At the r2SCAN ΔSCF on r2SCAN+rVV10 geometries level, a C atom (in C5HF6O2; bonded to O and 2 C; one of 2 alike) of reacted hexafluoroacetylacetone (enol) (split into C5HF6O2 (on Y) and H (on O)) on fluorinated bixbyite Y2O3(111) surface (3.1 bridging F/nm²) (surface concentration Γ = 0.52 nm⁻²) (remark: not checked against measurements; other products may be lower) shows an initial-state part of the C 1s shift (relative to C bonded to O and 2 C in gaseous Hhfac, a mean over 2 such atoms) of -0.48 eV.
At the r2SCAN level, an O atom (bonded to 1 In, 1 Ga and 1 Zn; 3.44 Å from the defect) at interstitial H (charge -1; as a hydroxyl; nearest metals Zn at 2.4 Å, In at 2.7 Å, In at 3.1 Å, Ga at 3.1 Å and Ga at 3.2 Å) in amorphous In-Ga-Zn oxide (In:Ga:Zn = 4:1:1) (remark: not checked against measurements; a learned potential made the glass; it may ionize in a larger cell; metals trap two of the electrons, and in HSE06 such forms are almost never as stable as charge +1; includes a lasting rearrangement of the glass; without the cell's charged background, about 0.2 eV higher per unit of positive charge; with the core hole its sign may differ) shows an initial-state O 1s binding-energy shift (relative to its element's mean in the defect-free film) of 0.50 eV and an initial-state O 1s binding-energy shift (relative to the same atom without the defect) of 0.21 eV.
At the HSE06 level, Mg(Si)-Li(i) in low quartz (silica) (minimum-energy configuration at every charge state) (remark: the spin is unsure; the supercell may bias an open shell's anisotropy; not checked against measurements) shows a change in formation energy at a hydrostatic volume change of -1.5% (charge +1, Fermi level at the valence band top) of 63 meV, a change in formation energy at a hydrostatic volume change of +1.5% (charge +1, Fermi level at the valence band top) of -58 meV, a change in formation energy at -2% biaxial strain in the (001) plane (charge +1, Fermi level at the valence band top) of 161 meV, a change in formation energy at +2% biaxial strain in the (001) plane (charge +1, Fermi level at the valence band top) of -185 meV, a change in formation energy at -1% strain under uniaxial stress along [100] in the most favourable orientation (charge +1, Fermi level at the valence band top) of -2 meV and a change in formation energy at +1% strain under uniaxial stress along [100] in the most favourable orientation (charge +1, Fermi level at the valence band top) of -57 meV.
At the r2SCAN+rVV10 level, the reaction O-H* + WF6 → O-WF5* + HF (first ligand exchange) on hydroxylated m-HfO2(-111) slab carrying 2.3 terminal OH, 2.3 bridging OH and 2.3 H2O per square nanometre (cell area 1.31 nm²) (remark: not checked against measurements; includes a rearrangement of the surface) shows an adsorption energy before reaction (negative if bound) of -2.80 eV.
At the HSE06 + one-dimensional multiphonon theory level, In on Si's site next to interstitial Ni in diamond cubic Si in Fd-3m (net spin 1 μB at charge 0 and 0 μB at charge -1, in a metastable form at charge 0) (remark: from an extrapolated curve; other routes probably dominate; such values missed their lab check badly, and real capture can be far faster) shows a direct multiphonon capture cross-section at 300 K (hole capture at charge -1) of 3e-14 cm², a direct multiphonon capture cross-section at 150 K (hole capture at charge -1) of 2.3e-14 cm², a direct multiphonon capture cross-section at 450 K (hole capture at charge -1) of 3.8e-14 cm², a direct multiphonon capture coefficient at 300 K (hole capture at charge -1) of 4.6e-07 cm³/s and an activation energy of the capture cross-section near 300 K (hole capture at charge -1) of 0.02 eV.
According to PBEsol ΔSCF on HSE06 geometries, an O atom (bonded to 1 H at 0.98 Å, 1 Si at 1.67 Å and 1 Hf at 2.39 Å; bonded to the added H; 0.8 Å into the amorphous SiO2 from the interface) at interstitial H (charge +1; 1.7 Å into the amorphous SiO2 from the interface) in a stack of m-phase HfO2(001) on an amorphous SiO2 layer (remark: atoms' shifts narrowly missed their lab check; one small model of the interface; includes this model's interface dipole) has a core-level O 1s binding-energy shift (relative to the mean line inside the monoclinic HfO2 without the defect) of 3.17 eV, an initial-state part of the O 1s shift (relative to the mean line inside the monoclinic HfO2 without the defect) of 1.78 eV and a final-state (screening) part of the O 1s shift (relative to the mean line inside the monoclinic HfO2 without the defect) of 1.39 eV.
At the DD-PBE0 on HSE06 geometries level, La(Zr)-Vac(O) in monoclinic zirconium dioxide (charge +2, spin 1/2, on the O site with 3 Zr at a mean 2.09 Å, about C1 symmetry, nucleus: Zr with 7 O at 2.04 to 2.62 Å, 2.62 Å from the atom with the most spin) shows a quadrupole coupling eQVzz/h of ⁹¹Zr of -54.0 MHz and a net spin on the atom (in its Voronoi cell) of -0.004 electrons.
According to PBEsol + non-self-consistent spin-orbit coupling on rescaled r2SCAN geometries, a suspended (111)-oriented film, 1.12 nm in thickness, of OsAl in Pm-3m (13 atomic layers, Al-terminated on both sides, T = 300 K, transport along [10-1]) (remark: not checked against measurements) has a ballistic conductance per width (Fermi level shifted by -0.2 eV) of 10.8 G₀/nm, a ballistic conductance per width (Fermi level shifted by -0.1 eV) of 10.7 G₀/nm, a ballistic conductance per width (Fermi level shifted by +0.1 eV) of 9.56 G₀/nm and a ballistic conductance per width (Fermi level shifted by +0.2 eV) of 9.40 G₀/nm.
At the r2SCAN level, a Ga atom (bonded to 4 O; 3.67 Å from the defect) at an O vacancy (charge +2; the missing O was bonded to 3 Ga; nearest metals Ga at 2.1 Å, Ga at 2.1 Å, Ga at 2.2 Å, Ga at 3.1 Å and Ga at 3.1 Å) in non-crystalline Ga2O3 (remark: such values missed their lab check; a learned potential made the glass) shows a quadrupole coupling C_Q of ⁷¹Ga of -24.8 MHz and a field-gradient asymmetry η of 0.71.
At the ωB97M-V/SMD//B3LYP-D4 level, the aqueous cleavage of the Si-O bond of SiH2(GeH3)-OH (a cluster model of SiGe) by water (3 further explicit waters, in pure water, associative path) (remark: this method missed its lab check; in ωB97M-V/SMD it lies below a neighboring minimum, so is no barrier from that side) shows a Gibbs energy of the first transition state relative to the separated reactants (Si-O forms and 2 H transfers, 25 °C) of 91.4 kJ/mol and a Gibbs energy of the second transition state relative to the separated reactants (Si-O breaks and 2 H transfers, 25 °C) of 91.1 kJ/mol.
At the HSE06 level, Sb on Ga's site in zinc-blende GaSb in F-43m (net spin 1 μB at charge +1 and 0 μB at charge 0) shows a mass-weighted displacement ΔQ between the charge states (+1/0) of 2.16 amu^½ Å and a largest displacement of an atom between the charge states (+1/0) of 0.07 Å.
At the r2SCAN+rVV10 with PBEsol's Born charges and ε∞ level, a superlattice of alternating (001) layers of perovskite BaTiO3 and BaZrO3 (1 and 1 cation planes in turn, stress-free, space group Amm2, pseudocubic axes a ≤ b, single domain at 0 K and fixed strain) (remark: this method missed its lab check; the cell is polar, so this may be a frozen ferroelectric's response) shows a mean static permittivity of 38.1, a static permittivity normal to the layers of 54.1, a static permittivity along a of 30.2, a static permittivity along b of 30.2 and a static permittivity along c of 54.1.
At the LAK with a full core hole on r2SCAN geometries level, an O atom (of a hydroxyl; neighbours Zn at 2.14 Å (which has 5 O), In at 2.17 Å (6 O), In at 2.22 Å (6 O); H at 0.980 Å; 0.98 Å from the defect) at interstitial H (charge +1; as a hydroxyl; nearest metals In at 2.6 Å, In at 2.6 Å, Zn at 2.7 Å, Zn at 2.8 Å and Zn at 3.0 Å) in In-Zn-O in the amorphous phase (In:Zn at. ratio 2:1) (broadening = 1 eV, energy calibrated to expt. ZnO peak) (remark: not checked against measurements; a learned potential made the glass; includes a lasting rearrangement of the glass) shows a peak cross-section of the O K-edge absorption (1st of 2 peaks) of 1.53 Mb and a peak cross-section of the O K-edge absorption (2nd of 2 peaks) of 0.78 Mb.
At the rev-vdW-DF2//r2SCAN+rVV10 level, the reaction AlMe3 → AlMe2* + Me* (dissociative adsorption) on pristine Pt(111) surface (1.07 nm² supercell) (remark: not checked against measurements; its electronic state is in doubt; other bonds change too) shows a reaction energy (from the separated reactants to the product) of -3.34 eV.
At the rev-vdW-DF2 level, Ir substituting for one Ta atom at a depth of 4.2 Å in Si-terminated TaSi2(10-12) shows a height of Ir above the clean surface's top atoms of -4.21 Å, a displacement of Ir from the lattice site of 0.10 Å, a distance from Ir to the nearest Si of 2.57 Å, a Bader charge of Ir of -1.10 e and a largest displacement of a host atom of 0.17 Å.
At the HSE06 + transition-state theory with a kT/h prefactor level, a dangling-bond center P2O≡In• near the interface between Al2O3 and an In-terminated InP(001) substrate (0.4 Å into the InP from interface 2, the lower cation-terminated (001) face of InP against Al2O3, total charge +1, reaction: In-H + H on an anion → bare In + H2) (remark: one path at one site in one model; the atom ends bonded to another, not bare; not checked against measurements) shows a log10 of the zero-point-corrected reverse rate per second (at 125 °C) of 8.6 and a log10 of the zero-point-corrected reverse rate per second (at 400 °C) of 10.6.
At the r2SCAN+rVV10 level, the etch step (*N)2SiCl2 + HF(g) → (*N)SiCl2F + *NH (HF breaking the Si-N back bond; once the site has reacted with 1 HCl; the site also has a dative bond to *NH2) on β-Si3N4(0001) with 6.0 × 10¹⁴ Cl/cm² and 6.0 × 10¹⁴ NH/cm² (cell area 1.50 nm²) (remark: includes the relief of any strain from the step before; other bonds change too) shows a length of the new Si-F bond in the product of 1.60 Å and a length of the new N-H bond in the product of 1.01 Å.
According to PBEsol, a 2-atom Ru cluster on monolayer MoTe2 (lowest form found, unreacted with the surface) (remark: the same calculation in r2SCAN+rVV10 missed its lab check; rests on an intact structure that is metastable against reacting with the surface; a cluster changed between flat and heaped in this method; the flat form isn't level) has an energy per atom relative to the bulk metal of 3.92 eV and a binding energy per atom against free atoms (positive if bound) of 3.84 eV.
According to r2SCAN+rVV10//rev-vdW-DF2, the reaction Ni(Cp)* + H* → Ni* + CpH* on Ni/Si-terminated NiSi(010) (axes b < a < c) (remark: this method puts whole depositions too far uphill) has a reaction energy (each species adsorbed separately) of -0.28 eV.
According to r2SCAN+rVV10, the reaction H(surface) + HCl(g) → Cl(surface) + H2(g) on 4H-SiC(0001) surface with every top-layer Si capped by one H, after 6.1 H per nm² are exchanged for Cl (0.98 nm² supercell) (remark: this method missed its lab check on metals; on the hexagonally stacked one of this polytype's two terraces) has a mean reaction energy (from zero up to this coverage) of -0.87 eV and a mean reaction energy (from 3.1 per nm² up to this coverage) of -0.75 eV.
At the rev-vdW-DF2 level, an ordered monolayer of the sulfonic acid C12H26O3S (R-SO3H → RSO3* + H*, R = dodecyl, H* on a surface anion) on unfunctionalized RuO2(110) (coverage 5.1 molecules nm⁻², 2 per surface cell) (remark: this kind of calculation missed its lab check; r2SCAN+rVV10's magnetism here may be an artefact; such changes were mostly too negative; not every molecule is bonded to the surface; protons moved, so the layer isn't quite the equation's product; without spin, though the layer may be magnetic) shows a change in work function on coating of -1.02 eV.
At the r2SCAN level, an O atom (bonded to 1 Ga and 2 Zn at 1.79 to 2.01 Å) in Ga-Zn-O in the amorphous phase (Ga:Zn at. ratio 1:1) (defect-free, melt-quenched sample 6) (remark: such values missed their lab check; a learned potential made the glass; the sign means little, as η is near 1) shows a quadrupole coupling C_Q of ¹⁷O of 4.65 MHz and a field-gradient asymmetry η of 0.92.
According to HSE06, Sn(Ga)-Vac(Ga) in ZB gallium arsenide (total magnetization (μB): 1 for q = -1, 0 for q = -2) (remark: such values missed their lab check) has an effective phonon energy (charge -1, along the -1/-2 configuration coordinate) of 11 meV, a relaxation energy (charge -2, from the geometry of charge -1) of 0.22 eV, a Huang Rhys factor (charge -2, from the geometry of charge -1) of 16, an effective phonon energy (charge -2, along the -1/-2 configuration coordinate) of 14 meV and an emission width at 0 K (electron capture at charge -1) of 0.15 eV.
At the r2SCAN+rVV10 level, the band of the symmetric Hf-O stretch of O bonded to C and Hf (mixed with the motion of the slab's own bonds; one mode per cell) at the reacting site after the step O-H* + Hf(OMe)4 → O-Hf(OMe)3* + MeOH on surface-hydroxylated α-Al2O3(0001) with bridge-bonded OH at an areal density of 15.3 nm⁻² (1.4 nm² surface cell) (remark: the product may have lower forms; less sure, as it couples to atoms that were held) shows a share of the named motion in the band of 44 %.